Calculated properties

Within DFT (r2SCAN), the (001) surface of HfVO4 (P21/c) (10.2 Å film) (remark: doubtful: it includes the strain energy of another functional's geometry) is found to have a γ_surf of 1.09 J m-2.